[PBEsol] hexacyanocobaltic acid [P-31m, #162], neutral H monovacancy, supercell size: 32 atoms: total spin magnetic moment of the cell = 1 μB, largest on-site spin moment = 0.223 μB
[r2SCAN] SrPb2F6 [Immm], (001) surface, 12.4 Å film: EA = 1.9 eV
[PBEsol] BiIn₂AgTe₂ [I-4m2, #119]: bulk modulus B = 41 GPa
[TM] Pd2AuSi4 [R-3m]: average DOS within approximately ±0.2 eV of the Fermi level = 0.295 states/eV per atom